1. elementary step H2* → 2H* on Mo(110) with a H precoverage of 10.7 × 10¹⁴ atoms/cm², slab area 1.12 × 10⁻¹⁴ cm² per cell: RPBE//rev-vdW-DF2 (remark: not checked against measurements; it may split as it lands) reaction energy E_rxn, non-interacting separate adsorbates -1.05 eV
2. reaction Ru(cymene)(chd)* + O* → Ru(cymene)* + cyclo[CH(O)CH2CH2CHCHCH]* on Ru(0001), chd: 1,3-cyclohexadiene, cymene: p-cymene: rev-vdW-DF2 (remark: this method puts whole depositions too far uphill) reaction energy E_rxn, non-interacting separate adsorbates -1.62 eV
3. amorphous SiO2 with 4.1 OH/nm², reaction [C4H7O2]* + Mo(CO)6 → [C4H7O2]Mo(CO)5* + CO at a full inhibitor layer of butanoic acid (bound by nPrCOOH + OH* → C4H7O2* + H2O; 3.4 per nm²), 1.45 nm² of surface per supercell: ωB97M-V//r2SCAN+rVV10 (remark: not checked against measurements; one patch of a glass that a learned potential made; the slab has a lower form) ΔE_rxn (separated reactants → adsorbed products) 0.16 eV